Computed values

r²SCAN gives an O atom (bonded to 1 Ga and 2 Zn; to 1 Ga and 3 Zn without the defect; 2.91 Å from the defect) at an O vacancy (charge +2; the missing O was bonded to 4 Zn; nearest metals Zn at 1.9 Å, Zn at 2.0 Å, Zn at 2.3 Å, Zn at 2.4 Å and Ga at 2.9 Å) in a-Ga-Zn-O (cation ratio Ga:Zn = 1:5) (remark: not checked against measurements; a learned potential made the glass; without the cell's charged background, about 0.2 eV higher per unit of positive charge; with the core hole its sign may differ) an initial-state ΔBE(O 1s) vs. the O mean in the defect-free film of -0.13 eV and an O 1s binding energy shift without final-state effects, relative to the same atom in the absence of the defect of -0.59 eV.
r²SCAN predicts that an O atom (bonded to 1 In and 2 Ga; to 1 In, 1 Ga and 1 Zn without the defect; 2.62 Å from the defect) at interstitial H (charge -1; as H on metal; nearest metals Zn at 1.6 Å, Ga at 1.7 Å, Ga at 3.2 Å, Ga at 3.5 Å and Zn at 3.6 Å) in amorphous 2:3:1 indium-gallium-zinc oxide (remark: not checked against measurements; a learned potential made the glass; usually not the lowest form at this charge; without the cell's charged background, about 0.2 eV higher per unit of positive charge; with the core hole its sign may differ) has an initial-state ΔBE(O 1s) vs. the O mean in the defect-free film of -0.23 eV and an O 1s binding energy shift without final-state effects, relative to the same atom in the absence of the defect of 0.03 eV.
r²SCAN gives an O atom (bonded to 1 Ga and 3 Zn; 2.86 Å from the defect) at an O vacancy holding two H (charge 0; as two H on metals; the missing O was bonded to 1 Ga and 3 Zn; nearest metals Ga at 1.8 Å, Zn at 2.1 Å, Zn at 2.2 Å, Zn at 3.1 Å and Zn at 3.2 Å) in amorphous Ga-Zn oxide (Ga:Zn = 1:2) (remark: not checked against measurements; a learned potential made the glass; includes a lasting rearrangement of the glass; with the core hole its sign may differ) an initial-state ΔBE(O 1s) vs. the O mean in the defect-free film of 0.29 eV and an O 1s binding energy shift without final-state effects, relative to the same atom in the absence of the defect of -0.30 eV.
r²SCAN gives an O atom (bonded to 2 In and 2 Ga; 2.93 Å from the defect) at interstitial H (charge +1; as a hydroxyl; nearest metals Ga at 2.5 Å, Ga at 2.5 Å, Ga at 3.3 Å, Zn at 3.4 Å and Ga at 3.5 Å) in amorphous 1:3:2 indium-gallium-zinc oxide (remark: not checked against measurements; a learned potential made the glass; without the cell's charged background, about 0.2 eV higher per unit of positive charge; with the core hole its sign may differ) an initial-state ΔBE(O 1s) vs. the O mean in the defect-free film of 0.60 eV and an O 1s binding energy shift without final-state effects, relative to the same atom in the absence of the defect of 0.20 eV.